Computed values

According to DFT (PBEsol), cubic CsLaTa2O6 in #225 has a DOS within ~0.2 eV of E_F of 0.294 states/eV per atom, a polycrystalline shear modulus in the Voigt-Reuss-Hill approximation of 90.05 GPa, a Young's modulus E in the Hill approximation of 235.5 GPa, an elastic stiffness c11 of 387.9 GPa, an elastic stiffness c12 of 112.3 GPa and an elastic stiffness c44 of 67.29 GPa.

According to rev-vdW-DF2, rhombohedral tantalum(IV) sulfide in #166 (6 GPa) has a DOS within ~0.2 eV of E_F of 0.460 states/eV per atom and an average band velocity magnitude at E_F of 5.681 10⁵ m/s.